DFT results

tetragonal Mo3Pt2Cu3 in P-4m2, no. 115, Ir incorporated on the Pt sublattice (Ir_Pt) (next to 8 Cu and 4 Mo), 1 out of 8 by HSE06 => energy of substitution 0.54 eV
tetragonal Zn2SnSe4 in I-4, no. 82, vanadium incorporated on the Sn sublattice, 1 out of 5 by PET-OMat-S (machine-learned potential) => energy of substitution -0.05 eV
Y8Te in P-62m, Lu substituting for Y (12-fold site), 1 in 24 by PBEsol => energy of substitution 0.11 eV
tetragonal YSc2Al in P4mm, no. 99, Sn incorporated on the Al sublattice (Sn_Al), 1 out of 8 by HSE06 => energy of substitution -0.45 eV
GaAl4BN6 in P3, O substituting for N (site 1 of 4), 1 in 18 by r2SCAN => energy of substitution -0.28 eV
wolframite-type scandium orthotantalate in P2/c, no. 13, Y incorporated on the Sc sublattice (Y_Sc), 1 out of 4 by MACE-MPA-0 (machine-learned potential) => energy of substitution -0.12 eV
orthorhombic K3H2F in Immm, no. 71, Se incorporated on the F sublattice (Se_F), 1 out of 5 by r2SCAN => energy of substitution 5.18 eV
trigonal InGa7Te4S4 in P3m1, no. 156, I incorporated on the Te sublattice (I_Te) (site 2 of 4), 1 out of 12 by rVV10 => energy of substitution 0.16 eV
cubic Ba2CaRuO6 in Fm-3m, no. 225, Cd incorporated on the Ca sublattice (Cd_Ca), 1 out of 4 by r2SCAN+D3(BJ)-ATM (remark: not the ground state) => energy of substitution 4.46 eV
Mg2Pt9Ag in P4/mmm, Li substituting for Mg, 1 in 4 by vdW-DF-C09 (remark: doubtful: it includes the strain energy of another functional's geometry) => energy of substitution 0.90 eV
beta-GaSe in P63/mmc, Ir substituting for Ga, 1 in 16 by BEEF-vdW (remark: doubtful: it includes the strain energy of another functional's geometry) => energy of substitution 2.49 eV
half-Heusler ZrNiGe, Sb incorporated on the Ge sublattice (Sb_Ge), 1 out of 8 by HSE06 (remark: doubtful: it includes the strain energy of another functional's geometry) => energy of substitution 0.21 eV
hexagonal Zr3AlN2 in P6_3/mmc, no. 194, Sn incorporated on the Zr sublattice (Sn_Zr) (6-fold site), 1 out of 24 by HSE06 (remark: doubtful: the cell's symmetry or starting geometry may have kept it from a lower structure) => energy of substitution 7.68 eV
rhombohedral Ti2CAs in R-3m, no. 166, Nb incorporated on the Ti sublattice (Nb_Ti), 1 out of 14 by PBEsol => energy of substitution 0.52 eV
monoclinic Ga7AlSb8 in Cm, no. 8, Cd incorporated on the Ga sublattice (Cd_Ga) (site 5 of 7), 1 out of 21 by r2SCAN+SOC (remark: doubtful: it includes the strain energy of another functional's geometry) => energy of substitution 0.58 eV
trigonal Cd3Hg3S4Se2 in P3m1, no. 156, P incorporated on the Se sublattice (P_Se) (next to 4 Cd), 1 out of 6 by HSE06 (remark: doubtful: it includes the strain energy of another functional's geometry) => energy of substitution 2.61 eV